Computed values

- Ca₃F₄S₈Sb₄Sr (P1, #1), wavelength: 2090: crystal optics for second-harmonic generation (r²SCAN+rVV10's bands, shifted to HSE06's gap) walk-off of the best phase-matched direction at 2090 nm 12.6 degrees, birefringence at 2090 nm 0.806, shortest phase-matched harmonic 802 nm